Formula	Space group	System	Theory	Remark	Result
cubic Sc2O3	-	defect pair of a H interstitial defect and Al incorporated on the Sc sublattice, charge +1, on the Sc site with 6 O at 2.12 Å, atom: Sc with 6 O at 2.06 to 2.24 Å and 1 H at 2.18 Å, 2.2 Å from the defect	r2SCAN ΔSCF	such values missed their lab check, which had only other elements	ΔE_B(Sc 2p) relative to the same site in the perfect lattice 0.25 eV; Sc 2p BE shift referenced to the mean over Sc sites in the pristine host 0.23 eV; initial-state Sc 2p binding-energy shift with respect to the corresponding site in the pristine crystal 0.28 eV; final-state term of the Sc 2p CLS (referenced to the equivalent site in the defect-free bulk) -0.03 eV
wurtzite GaN	P6_3mc	defect pair of a H interstitial defect and Sc incorporated on the Ga sublattice, charge +1, atom: Sc with 4 N at 2.04 to 2.15 Å, part of the defect	HSE06 ΔSCF on r2SCAN geometries	such values missed their lab check, which had only other elements	Sc 2p core-level binding energy shift relative to substitutional Sc on the Ga site in charge state 0 1.06 eV
baddeleyite-type HfO2	-	defect pair of Sc incorporated on the Hf sublattice and Nb incorporated on the Hf sublattice, charge 0, atom: Sc with 7 O at 2.06 to 2.27 Å, part of the defect	r2SCAN ΔSCF	such values missed their lab check, which had only other elements	Sc 2p core-level binding energy shift relative to substitutional Sc on the Hf site in charge state -1 0.33 eV; Sc 2p initial-state CLS vs. Sc_Hf (q = -1) 0.35 eV; final-state screening term in ΔE_B(Sc 2p) relative to Sc_Hf(q = -1) -0.02 eV
4H-SiC	-	defect pair of Sc incorporated on the Si sublattice and As incorporated on the Si sublattice, 4H polytype, charge 0, on the Si site with 4 C at 1.89 to 1.90 Å and the Si site with 4 C at 1.88 to 1.89 Å, atom: Sc with 4 C at 2.10 to 2.17 Å, part of the defect	HSE06 ΔSCF on r2SCAN geometries	such values missed their lab check, which had only other elements	Sc 2p core-level binding energy shift relative to substitutional Sc on the Si site in charge state -1 0.42 eV